Task: estimate the r2SCAN result for Li on In's site in bixbyite In2O3 [Ia-3] (charge -2, C2 symmetry).
Answer: mean distance from Li to 2 O neighbours (for the defect's Li) 2.045 Å and net spin moment 0 μB

Q: What does RPBE at r²SCAN's lattice give for interstitial Li in monoclinic HfO2 [P21/c] (charge +1, C1 symmetry)?
A: The mean distance from Li to 2 O neighbours (for the defect's Li) is 1.848 Å.